Computed values

Q: What does rev-vdW-DF2 give for W(CO)6 on an otherwise clean Ni(111) surface (non-dissociative adsorption, θ = 1.20 nm⁻²) (remark: at best metastable, as a reacted form is lower in r2SCAN+rVV10)?
A: The length of the shortest adsorbate-to-surface C-Ni bond is 1.82 Å.

Task: estimate the LAK on r²SCAN geometries result for an O atom (bonded to 3 In and 1 Zn at 2.02 to 2.30 Å) in amorphous In-Zn oxide (In:Zn = 1:2) (defect-free, quenched sample 3) (remark: such values missed their lab check; a learned potential made the glass).
Answer: ¹⁷O NMR quadrupolar coupling parameter C_Q 2.84 MHz

Q: What does HSE06-D3(BJ)//r²SCAN+rVV10 give for the etch step (*Si)2SiF2 + F2(g) → (*Si)SiF3 + *SiF (F2 breaking the Si-Si back bond; once the site has reacted with 1 F2) on (100) surface of Si0.5Ge0.5 in the 2×1 reconstruction with one F at each end of every dimer (central Si, starting bonds to F/F/Si/Si = 1.59/1.59/2.33/2.34 Å, dissociation of the 2.34 Å bond, 1.22 nm² per cell) (remark: its k-points omit Γ, so the gap may be too wide; one random arrangement of the alloy)?
A: The calculated HOMO–LUMO gap of the thin slab before the step, including surface states is 1.91 eV, the vacuum-aligned HOMO level of the starting slab is -7.36 eV, the energy of the lowest unoccupied state of the initial slab, referenced to vacuum is -5.45 eV, the calculated thin-slab E_gap incl. surface states after reaction and desorption of any volatile product is 2.07 eV, the highest occupied orbital energy ε_HOMO of the slab relative to E_vac (post-step, any volatile product removed) is -7.44 eV and the slab LUMO energy vs. vacuum after reaction, with any gas-phase product removed is -5.37 eV.

Q: What does r²SCAN+rVV10 give for an unsupported (110) nanosheet comprising 6 cationic layers of t-Hf0.5Zr0.5O2 (P42/nmc) (Miller indices w.r.t. a = 3.6, b = 3.6, c = 5.2 Å, alternating Hf/Zr planes, 1×(3O→2N) per face, 26 Å² cell) (remark: not checked against measurements; it may have no barrier to the lower form; only metastable)?
A: The percentage change from bulk in the separation of cation layers 1 and 2 (labelled from the surface whose vacuum level is higher) is -2.8 %, the percentage change from bulk in the separation of cation layers 2 and 3 (labelled from the surface whose vacuum level is higher) is 0.7 %, the percentage change from bulk in the separation of cation layers 3 and 4 (labelled from the surface whose vacuum level is higher) is 0.2 %, the percentage change from bulk in the separation of cation layers 4 and 5 (labelled from the surface whose vacuum level is higher) is 0.1 % and the percentage change from bulk in the separation of cation layers 5 and 6 (labelled from the surface whose vacuum level is higher) is -8.4 %.

Task: estimate the HSE06//r²SCAN+rVV10 result for hydroxylated MgO(111), with 13.1 bridging OH per nm², after adsorbing 6.6 HCl per nm² (0.92 nm² cell) (remark: a rebuilt layer, which a real surface needn't reach).
Answer: shift of the vacuum level from the unmodified surface, relative to the potential deep in the slab 4.02 eV

Q: What does rev-vdW-DF2//r²SCAN+rVV10 give for the etch step *RuF + *F → RuF2(g) (the Ru is an adatom, and takes F from the terrace) on RuAl(110) surface carrying 1.0 F atoms per nm² on its terrace (A = 1.00 nm² per surface cell) (remark: not checked against measurements; its electronic state is in doubt; r2SCAN+rVV10's magnetism here may be an artefact; the product is barely a minimum)?
A: The barrier for the reverse step, starting from the adsorbed products is 0.01 eV.

Task: estimate the r²SCAN+rVV10 result for a Si• dangling bond, back-bonded to C, C and O, near the SiO2/3C-SiC(001) interface (0.7 Å into the 3C-SiC from interface 1, total charge 0, reaction: Si• + H2 → Si-H + H) (remark: one path at one site in one model; the same calculation in HSE06 missed its lab check).
Answer: initial-state energy, EIS, with the lone neutral dangling bond and H2 in the gas phase as the energy zero 0.14 eV, ΔETS vs. DB⁰ + H2(g) 0.83 eV and asymptotic reaction energy (separated reactants to separated products) 0.86 eV

Q: What does r²SCAN molecular dynamics give for the recoil ejection of MoH2 from the surface of initially clean Mo(110) with 28.6 H atoms added per nm² (collective outward surface-normal recoil of 6.639 eV on MoH2, 6 Mo-Mo and 5 Mo-H substrate bonds, Mo 1.59 Å below the highest atom, 0.84 nm² cell, 0 K, one trajectory)?
A: The potential energy gained by the system at time 16.19 fs is 0.95 eV, the potential energy gained by the system at time 31.59 fs is 2.15 eV, the potential energy gained by the system at time 49.19 fs is 3.41 eV, the potential energy gained by the system at time 73.39 fs is 4.45 eV, the potential energy gained by the system at time 104.42 fs is 4.96 eV and the potential energy gained by the system at time 145.54 fs is 5.57 eV.

Task: estimate the PBEsol on rescaled r²SCAN geometries result for a free-standing 0.21 nm thick (110) film of AuAl2 (space group Fm-3m) (1 atomic layer, 300 K, current along [1-10]) (remark: not checked against measurements).
Answer: ballistic conductance per unit width G/W 4.49 G₀/nm, ballistic conductance per unit cross-sectional area 1.64 ×10¹⁵ S/m², area-normalized ballistic conductance relative to bulk 2.29 and σ/σ_bulk (same constant τ) 1.75

Task: estimate the HISS result for interstitial hydrogen in amorphous indium tungsten oxide (In:W = 14:1) (averaged across sites) (remark: a learned potential made the glass; not checked against measurements; leaves out levels buried in the valence band, so may be too shallow; some of its traps are shallow in r2SCAN, and may ionise in a larger cell).
Answer: filled Kohn–Sham defect state relative to the conduction-band bottom, charge -1, hydroxyl neighbouring two trapped electrons -1.01 eV

Task: estimate the r²SCAN+rVV10 result for monoclinic P21/c HfO2 with 12.5% cation-site Y doping and 3.12% of O sites vacant for charge compensation (epitaxially strained to the (001) plane of the polar phase at -2% biaxial strain, in its own lowest-energy orientation, single Hf28Y4O62 SQS).
Answer: Z*(Y), mean 3.93 e, Z*(Hf), mean 5.08 e and Z*(O), mean -2.55 e

Task: estimate the B3LYP-D4/C-PCM result for the second intermediate in the aqueous cleavage of the Si-C bond of SiF3-CH2F (a cluster model of a low-k film, as made or after a plasma) by HF2⁻ (3 further explicit waters, etchant at 1 mol/L, associative path; at this point: adduct).
Answer: Si–C distance to the leaving group 1.934 Å